When Ga substituting for Ge in TiGeO4 (space group I41md) (1 in 8) is calculated with r2SCAN meta-GGA, the lattice constant a is 6.368 angstrom, the unit-cell edge length c is 5.880 angstrom, the ⟨d_NN⟩ (dopant site, 6-fold coordination) is 1.976 angstrom and the relative change in volume per atom is 0.587 %. When Ni_Ag in cubic MgTiAuAg (space group F-43m) (1 in 8) is calculated with DFT (PBEsol), the density of states N(E) averaged over approximately E_F ± 0.4 eV is 0.637 states/eV per atom. We ran PBEsol+DMFT on neutral Mn_Ni in rhombohedral Ca3MnNiO6 (space group R-3c) (44-atom cell) (remark: not the ground state) and found that its maximum long-time d-shell magnetic moment in the paramagnetic phase is 4.766 μB and its maximum instantaneous local moment of a d shell is 4.789 μB. When cubic LaYNiCu (space group F-43m) is calculated with DFT (PBEsol), the ΔE_f is -0.19 eV atom⁻¹. When TiCu2F8 (space group P-3m1) is calculated with PBEsol+DMFT, the maximum long-time d-shell magnetic moment in the paramagnetic phase is 0.982 μB and the maximum instantaneous local moment of a d shell is 0.995 μB. We ran PET-OMat-S (machine-learned potential) on tetragonal Mg5PdCu4 (space group P4/mmm) and found that its V/N is 15.7 Å³/atom. We ran r2SCAN+rVV10 on the monoclinic Mn2Fe (0 0 1) surface (space group C2/c) (5.9 Å film) (remark: doubtful) and found that its work function φ is 5.16 eV. When the (010) surface of MgRuGa2 (space group P21/c) (11.1 Å film) is calculated with PET-OMat-S (machine-learned potential), the surface energy γ is 1.38 J m-2. When the rhombohedral CsScS2 (11-20) surface (space group R3m) (17.2 Å film) is calculated with r2SCAN+rVV10+SOC, the EA is 2.02 eV. When an isolated sheet of CoSb2O3Br2 is calculated with r2SCAN meta-GGA, the EA is 3.95 eV. When neutral V_Cu in cubic CaCu3Sn4O12 (space group Im-3) (40-atom cell, from the pure elements) is calculated with DFT (PBEsol), the ΔE_f is 2.56 eV. We ran r2SCAN meta-GGA on neutral V_Al (site 7 of 8) in monoclinic Al8PAs5Sb2 (space group Pm) (64-atom cell) and found that its average outward movement of the atoms coordinating the defect site is -0.042 angstrom and its displacement d_max of the most displaced host atom is 0.158 angstrom. When a neutral Pb vacancy (next to 2 Se and 4 Te) in Pb6SSe2Te3 (space group P1) (24-atom cell) is calculated with HSE06 hybrid DFT, the calculated largest spacing between adjacent energy levels near the Fermi level is 0.849 eV and the calculated E_LUMO − E_HOMO is 0.000 eV. We ran PET-MAD-S 1.6 (machine-learned potential) on monoclinic AuAlS2 (space group P2/c) and found that its minimum optical phonon frequency ω_min at the Γ point (imaginary modes negative) is 52.69 cm^-1. We ran HISS on C_B in monoclinic Mg2B (space group C2/m) (1 in 18) and found that its density of states N(E) averaged over approximately E_F ± 0.4 eV is 0.246 states/eV per atom. When the rhombohedral Li4SrBi2 (11-20) surface (space group R-3m) (7.2 Å film) is calculated with r2SCAN+rVV10, the ionization potential is 4.09 eV. We ran r2SCAN meta-GGA on trigonal KAgReBr6 (space group P312) and found that its net magnetization is 0.33 μB/atom. We ran r2SCAN meta-GGA on neutral V_In in a sheet of InTe (36-atom cell, In-rich) and found that its ΔE_f is 2.00 eV. We ran TPSS on tetragonal Zr3Te2 (space group I4/mmm) and found that its density of states N(E) averaged over approximately E_F ± 0.4 eV is 0.719 states/eV per atom. When a thin film exposing the (0001) face of Ru2IrO6 (about 8 Å thick ({111} on the underlying cubic axes), with S for the outermost O) is calculated with DFT (PBEsol), the work function φ is 5.04 eV. When Ag_Mg (next to 6 Mg, 4 Sr and 2 Zn) in orthorhombic SrMg4Zn (space group Pmma) (1 in 16) is calculated with PET-OMat-S (machine-learned potential), the substitutional energy is -0.13 eV. When the monoclinic ZrTi4Ir (1 0 0) surface (space group C2/m) (12.1 Å film) is calculated with HSE06 hybrid DFT, the calculated band gap E_g is 0.00 eV. We ran optB88-vdW on rhombohedral Au3Cu2 (space group R-3m) and found that its density of states N(E) averaged over approximately E_F ± 0.4 eV is 0.305 states/eV per atom. We ran vdW-DF2 on tetragonal FeGa4Al (space group I4/mcm) and found that its ΔE_f is -0.01 eV atom⁻¹.